Calculated properties

When Mn1 Pd3 Zn4 (P4/mmm) is calculated with LDA (remark: doubtful: it includes the strain energy of another functional's geometry), the energy of formation is -0.43 eV per atom. We ran rev-vdW-DF2 on Br2 O1 S1 (P21/m) and found that its energy of formation is -0.65 eV per atom. We ran BLYP+D3 on Mg2 O4 Sn1 Zn1 (P2/m) (remark: doubtful: it includes the strain energy of another functional's geometry) and found that its energy of formation is -2.01 eV per atom. When Co4 Ga3 Mg1 (R-3m) is calculated with PET-OMat-S (machine-learned potential), the energy of formation is -0.23 eV per atom. We ran r2SCAN+D4 on C6H5FN2 (P-1) and found that its energy of formation is -0.19 eV per atom. We ran LDA on In6NPAs4 (Pm) and found that its energy of formation is -0.13 eV per atom. When O5 Pb3 Si1 (I4/mcm) is calculated with MACE-MPA-0 (machine-learned potential), the energy of formation is -1.75 eV per atom. When Fe1 Na2 Ru1 S6 (R-3) is calculated with TM (remark: doubtful: it includes the strain energy of another functional's geometry), the energy of formation is -0.33 eV per atom. When KIrF6 (R-3m) is calculated with LDA (remark: doubtful: it includes the strain energy of another functional's geometry), the energy of formation is -2.06 eV per atom. When Au6 Ni5 (Immm) is calculated with MACE-MPA-0 (machine-learned potential), the energy of formation is 0.14 eV per atom. We ran MACE-MPA-0 (machine-learned potential) on monoclinic TaNi3 and found that its energy of formation is -0.36 eV per atom. We ran r2SCAN on Nb1 Pt6 V1 (P4/mmm) and found that its energy of formation is -0.59 eV per atom. We ran SCAN on Mg5SSeTe3 (R3m) (remark: doubtful: it includes the strain energy of another functional's geometry) and found that its energy of formation is -1.17 eV per atom. When Al2 C5 Mo2 Ru1 (R3m) is calculated with SCAN+rVV10 (remark: doubtful: it includes the strain energy of another functional's geometry), the energy of formation is 0.34 eV per atom. When SrSc2O4 (C2/m) is calculated with r2SCAN (remark: doubtful: it includes the strain energy of another functional's geometry), the energy of formation is -3.46 eV per atom. When Bi3 La6 P1 Se2 (C2/m) is calculated with MS-PBEl (remark: doubtful: it includes the strain energy of another functional's geometry), the energy of formation is -1.51 eV per atom.